Simulation summary

Task: estimate the transition-state theory on rev-vdW-DF2//r²SCAN+rVV10 result for (2,4-dimethylpentadienyl)(ethylcyclopentadienyl)ruthenium adsorbed on a full inhibitor layer of acetic acid (bound by AcOH + OH* → C2H3O2* + H2O; 3.4 per nm²) on amorphous SiO2 surface bearing 4.1 OH groups per nm² (1.45 nm² supercell) (remark: not checked against measurements; crowded by its periodic images; one patch of a glass that a learned potential made; the slab has a lower form; with estimated vibrations).
Answer: decadic logarithm of the molecular desorption rate constant in s⁻¹ at 150 °C 12.3

Q: What does ωB97M-V//ωB97X-D3(BJ) give for gaseous CoCl (name: cobalt monochloride) (remark: not checked against measurements; not a one-electron transition, so may not be a spectrum's first strong band)?
A: The IE_v is 8.77 eV.

Q: What does PBEsol ΔSCF on HSE06 geometries give for a Zn atom (bonded to 4 O at 1.93 to 2.01 Å; 7.3 Å into the amorphous In3GaZn2O8 from the interface) in a stack of amorphous Al2O3 on amorphous In3GaZn2O8 (remark: atoms' shifts narrowly missed their lab check; one small model of the interface)?
A: The Zn 2p core-level shift with respect to the mean binding energy in the a-In3GaZn2O8 interior is -0.10 eV, the Zn 2p BE shift due to initial-state effects, relative to the average BE inside the a-In3GaZn2O8 layer is 0.01 eV and the Zn 2p final-state shift vs. the mean BE inside the a-In3GaZn2O8 layer is -0.11 eV.

Task: estimate the r²SCAN result for Al–Ca vacancy pair in cubic Al2Ca (No. 227) (remark: this method missed its lab check on diffusion in compounds).
Answer: E_mig 0.82 eV and E_a of diffusion including the defect formation energy, stoichiometric compound at 300 °C 3.39 eV

Q: What does HSE06-D3(BJ)//r²SCAN+rVV10 give for the etch step *OH + *OH → *O + H2O(g) (H2O forming from OH and a neighbouring OH; once the site has reacted with 2 HCl) on clean SrO-terminated (001) surface of tetragonal SrTiO3 (1.21 nm² surface cell) (remark: not checked against measurements; the initial surface may have a lower form; the product is barely a minimum)?
A: The reaction energy to the adsorbed products, before desorption is 0.49 eV.

Task: estimate the scalar-relativistic CCSD(T) result for the palladium–hafnium neutral-atom pair in isolation (head-on impact, CM-frame energies, lowest electronic state obtained) (remark: not checked against measurements; lacks spin-orbit coupling, which matters here).
Answer: minimum internuclear distance at a collision energy of 1 eV 1.799 Å, minimum internuclear distance at a collision energy of 3 eV 1.728 Å, minimum internuclear distance at a collision energy of 10 eV 1.587 Å and minimum internuclear distance at a collision energy of 30 eV 1.401 Å

Q: What does PBEsol give for the band of the symmetric C-H stretch of CH3 bonded to N (4 modes per cell) at the reacting site after the step Si-H* + HfCp(NMe2)3 → Si-Hf(C5H5)(NMe2)2* + HNMe2 on Si(100)-(2×1) with the dangling bond of each dimer atom saturated by H (cell area 1.2 nm²) (remark: the product may have lower forms)?
A: The ⟨d⟩ of the stretching bonds is 1.111 Å.

Task: estimate the LAK ΔSCF on r²SCAN geometries result for a Hf atom (bonded to 5 O at 2.05 to 2.26 Å, 1 Al at 3.07 Å and 1 Ti at 3.16 Å; 2.1 Å into the amorphous HfO2 from the electrode's outer plane) in a stack of Ti3AlC(001)/a-HfO2/Ti3AlC(001) stack (remark: atoms' shifts narrowly missed their lab check; one small model of the interface; the stack's own moments are left out; a final state screened by an electron from the metal, up to 1 eV under the poorly screened one; the oxide's binding energies are probably too high).
Answer: Hf 4f BE shift vs. HfF4(g) (solid from E_F, gas from E_vac) -9.66 eV

Task: estimate the ωB97X-D3(BJ) result for the gas-phase silylation WO2Cl2 + Si2H6 → WO2(SiH3)Cl + SiH3Cl.
Answer: newly formed W–Si bond distance in product 1 2.56 Å, first-product Mayer bond order for the newly created W–Si bond 0.95, partial atomic charge (Hirshfeld) on W in product 1 0.68 e, length of the newly formed Si–Cl bond in the second product 2.05 Å, MBO of the newly formed Si–Cl bond in product 2 1.13 and Hirshfeld charge at the Si center of the second product 0.34 e

Task: estimate the PBE0-D3(BJ) result for the gas-phase reaction Pb(OH) → Pb + OH.
Answer: Pb-L bond length in the reactant (L = leaving ligand, bound through O) 2.089 Å, total Wiberg-Mayer bond index to the leaving ligand 0.92, reciprocal of the compliance constant of the bond that breaks 252 N/m, Bader charge of the leaving ligand in the reactant -0.61 e and bond snapping energy (electronic, unrelaxed fragments) 337 kJ/mol

Task: estimate the LAK on r²SCAN geometries result for an O atom (bonded to 1 In, 1 Ga and 1 Zn; 2.92 Å from the defect) at an O vacancy holding two H (charge 0; as two H on metals; the missing O was bonded to 1 In, 1 Ga and 1 Zn; nearest metals Ga at 1.7 Å, Zn at 1.8 Å, In at 2.7 Å, Zn at 2.8 Å and In at 3.5 Å) in a-InGaZnO4 at a low density of 5.24 g/cm³ (remark: such values missed their lab check; a learned potential made the glass).
Answer: oxygen-17 quadrupolar coupling C_Q 4.37 MHz

Task: estimate the LAK on r²SCAN geometries result for an O atom (bonded to 1 In and 2 Ga; to 1 In, 2 Ga and 1 Zn without the defect; 3.45 Å from the defect) at interstitial H (charge +1; as a hydroxyl; nearest metals Zn at 2.3 Å, Ga at 2.5 Å, In at 2.7 Å, Zn at 2.8 Å and Ga at 3.0 Å) in a-In–Ga–Zn–O with cation ratio In:Ga:Zn = 1:2:1 (remark: such values missed their lab check; a learned potential made the glass; includes a lasting rearrangement of the glass).
Answer: oxygen-17 quadrupolar coupling C_Q 6.11 MHz

Task: estimate the PBE0-D3(BJ)//ωB97X-D3(BJ) result for F⁻ production by DEA to gas-phase SeOF2 with SeOF as the neutral fragment (remark: not checked against measurements).
Answer: 0 K thermochemical threshold energy 0.37 eV

Task: estimate the ωB97M-V//r²SCAN+rVV10 result for acetylacetone (enol) adsorbed on hydroxylated monoclinic HfO2(001), with 7.6 bridging OH per nm² (non-dissociative adsorption, θ = 0.95 nm⁻²) (remark: not checked against measurements; at best metastable, as a reacted form is lower in r2SCAN+rVV10).
Answer: adsorption energy (negative if bound) -1.25 eV

Q: What does HSEsol give for a Ti substitutional on Sn in rutile SnO2 (lowest-energy configuration for each charge state) (remark: not checked against measurements)?
A: The minimum principal component of the elastic dipole tensor for q = 0 (positive = expansive) is -9.7 eV, the intermediate principal elastic dipole component, charge 0 (sign convention: positive = expansive) is -6.7 eV and the maximum eigenvalue of the elastic dipole tensor P_ij for q = 0 (positive = expansive) is -5.9 eV.

Task: estimate the LAK on r²SCAN geometries result for an O atom (bonded to 4 In; 3.94 Å from the defect) at an O vacancy (charge 0; the missing O was bonded to 1 In and 2 Ga; nearest metals Ga at 1.5 Å, In at 1.9 Å, Ga at 2.4 Å, Ga at 2.7 Å and Ga at 3.5 Å) in amorphous oxide of In and Ga in the atomic ratio 3:1 (remark: such values missed their lab check; a learned potential made the glass).
Answer: oxygen-17 quadrupolar coupling C_Q 3.29 MHz